* Ba1 Nb2 O8 Ra2(100) slab (space group C2/c, #15): DFT (r2SCAN) surface energy per unit area 0.5 J m⁻²
* Rh6Sn5Bi (space group P31m), (10-10) surface: DFT (r2SCAN) surface energy per unit area 1.3 J m⁻²
* B3 Be1 Mn1(101) slab (space group P2₁/m, #11), no spin: DFT (r2SCAN) surface energy per unit area 2.5 J m⁻²
* O6 Pb1 Sn2(101̄0) slab (space group P321, #150): DFT (r2SCAN) surface energy per unit area 1.3 J m⁻²
* Ba2 Mo1 O5(120) slab (space group Pna2₁, #33): DFT (r2SCAN) (remark: perhaps lowered by a distortion) surface energy per unit area 0.6 J m⁻²
* LiBeSb (space group R3m), (0001) surface, another cut: r2SCAN+rVV10 surface energy per unit area 0.7 J m⁻²
* ε1-Cu₃Ge(010) slab: DFT (r2SCAN) surface energy per unit area 1.1 J m⁻²
* Ca2 O6 Sc1 Ta1(121̄) slab (space group P2₁/m, #11): DFT (r2SCAN) surface energy per unit area 1.4 J m⁻²
* Ge1 Hg1 S4 Zn1(101) slab (space group I4̄, #82): r2SCAN+rVV10 surface energy per unit area 0.4 J m⁻²
* CdSb2Se2S2 (space group Pnma), (101) surface: r2SCAN+D4 surface energy per unit area 0.3 J m⁻²
* Se3 Te3(32̄1̄2) slab (space group R3̄, #148): r2SCAN+rVV10 surface energy per unit area 0.3 J m⁻²
* Ga3 Mn1 Ni4(011̄8) slab (space group R3̄m, #166): DFT (r2SCAN) surface energy per unit area 1.4 J m⁻²
* Si1 Y1 Zn1(101̄3) slab (space group P6₃/mmc, #194): DFT (r2SCAN) surface energy per unit area 1.4 J m⁻²
* 15R-ZnS(112̄0) slab (space group R3m, #160): DFT (r2SCAN) surface energy per unit area 0.5 J m⁻²
* defect chalcopyrite ZnAl₂Te₄(101) slab: DFT (r2SCAN) surface energy per unit area 0.5 J m⁻²
* Au4 Ba1 Ca1(101̄2) slab (space group P6/mmm, #191): DFT (r2SCAN) surface energy per unit area 0.6 J m⁻²
* Zn(OH)₂·H₂O(101̄1) slab (space group R3, #146): DFT (r2SCAN) (remark: perhaps lowered by a distortion) surface energy per unit area 0.3 J m⁻²
* Cu3 Te3 Y1(112̄3) slab (space group R3̄, #148): DFT (r2SCAN) surface energy per unit area 0.2 J m⁻²
* Ca6CBi2O (space group Fm-3m), (210) surface: DFT (r2SCAN) (remark: may be polar) surface energy per unit area 0.9 J m⁻²
* B2 RhAl(211) slab (space group Pm3̄m, #221): DFT-PBEsol surface energy per unit area 2.4 J m⁻²
* O2 S1 Sc2(011̄1) slab (space group P3̄m1, #164): DFT (r2SCAN) surface energy per unit area 0.8 J m⁻²
* orthorhombic SnSe(011) slab (space group Pnma, #62): DFT (r2SCAN) surface energy per unit area 0.2 J m⁻²
* Na2 Pd1 Se1 Te1(010) slab (space group Imm2, #44): r2SCAN+rVV10 surface energy per unit area 0.4 J m⁻²
* K2SnH6 (space group Fm-3m), (311) surface: DFT (r2SCAN) surface energy per unit area 0.1 J m⁻²